## amorphous HfO2 on single-layer WS2, O dangling bond (backed by one Hf) with F in place of the O (charge 0; 1.5 Å into the amorphous HfO2 from the interface; nearest its centre are F at 0.0 Å, Hf at 1.9 Å and O at 2.9 Å) in a stack
PBEsol on HSE06+D3(BJ) geometries results
remark: atoms' shifts narrowly missed their lab check; one small model of the interface
change in initial-state Hf 4f binding energy caused by the defect at one atom 1.9 Å from its centre: 0.26 eV
initial-state ΔBE(O 1s) due to the defect (avg. of 2 atoms, 2.9 Å from defect center): -0.01 eV
defect-induced initial-state O 1s binding-energy shift for one atom 3.0 Å from the defect center (3rd highest value among 3 site types at that distance): -0.25 eV
defect-induced O 1s XPS binding energy shift in the initial-state approximation for an atom located 3.0 Å from the center of the defect, ranked 2nd of the 3 types there in descending order of value: 0.01 eV
defect-induced initial-state O 1s binding-energy shift for one atom 3.0 Å from the defect center (highest value among 3 site types at that distance): 0.07 eV
change in initial-state O 1s binding energy caused by the defect at one atom 3.1 Å from its centre: -0.02 eV

## Si(001)/SiO2/Hf0.5Zr0.5O2 stack, interstitial H (charge -1; 1.6 Å into the amorphous Hf0.5Zr0.5O2 from the SiO2/Hf0.5Zr0.5O2 interface nearest the channel's lower face; nearest its centre are H at 0.0 Å, Hf at 1.8 Å and O at 2.4 Å) in a stack
PBEsol on HSE06 geometries results
remark: atoms' shifts narrowly missed their lab check; one small model of the interface; includes a wider rearrangement of the stack
change in initial-state Hf 4f binding energy caused by the defect at one atom 3.5 Å from its centre: -0.01 eV
change in initial-state Zr 3d binding energy caused by the defect at one atom 3.6 Å from its centre: -0.12 eV
defect-induced ΔE_B(O 1s) (initial state, one atom 3.6 Å from the defect center, lower of 2 distinct values there): -0.08 eV
initial-state contribution to the defect-induced O 1s binding-energy shift ΔE_B of an individual atom 3.6 Å from the defect center (algebraically higher of 2 distinct shifts at that distance): 0.07 eV